{"formula": "Co-doped Mo(110)/bilayer graphene coincidence interface", "case": "solute replacing Mo at its most compressed site, area per solute 1.12 nm², 16:22 surface unit-cell matching, misorientation 6.2°, graphene ε = -0.1% / -2.6%", "xc": "r²SCAN+rVV10", "remark": "not checked against measurements; an idealized interface, with no sites tried inside the graphene", "impurity segregation energy with respect to the substitutional position in bulk Mo (negative = attractive) [eV]": -0.49}
{"formula": "V segregated at the Σ5 (210)[001] symmetric tilt grain boundary in bcc Mo", "case": "one solute per 0.89 nm² of boundary area", "xc": "RPBE", "remark": "the same calculation in r2SCAN missed its lab check", "segregation energy at the most stable site, relative to a substitutional site in bulk Mo (negative = favorable segregation) [eV]": 0.01}
{"formula": "La at the coincidence interface of Mo(110) with Al-terminated α-Al2O3(0001)", "case": "substituting for Mo 0.2 Å from the interface plane, one solute atom per 0.77 nm², matched at 11:4 surface cells, rotated by 7.1°, Al2O3 strained by 2.4% and -3.9%", "xc": "r2SCAN", "remark": "not checked against measurements; an idealized interface, with no sites tried inside the Al2O3; the cell's two interfaces act on each other across the thin layer; an atom of the other material was displaced; the solute relaxes over 1 Å off that site", "impurity segregation energy with respect to the substitutional position in bulk Mo (negative = attractive) [eV]": -4.76}
{"formula": "Sn at the Mo(110)/bcc Ta(110) coincidence interface", "case": "solute coverage 1 atom per 0.63 nm², 9:8 coincidence cell, 19.5° rotation, Ta strained 1.1% and 1.1%", "xc": "r2SCAN", "remark": "not checked against measurements; an idealized interface, with no sites tried inside the Ta; an atom of the conductor has entered the other material", "segregation energy at the most stable site, relative to a substitutional site in bulk Mo (negative = favorable segregation) [eV]": -0.10}
{"formula": "Hf at the coincidence interface of Mo(110) with Ta-terminated WC-type TaN(0001)", "case": "one solute atom per 1.05 nm², matched at 15:14 surface cells, rotated by 0.4°, TaN strained by 1.4% and -0.7%", "xc": "r2SCAN", "remark": "not checked against measurements; an idealized interface, with no sites tried inside the TaN", "segregation energy at the most stable site, relative to a substitutional site in bulk Mo (negative = favorable segregation) [eV]": 0.09}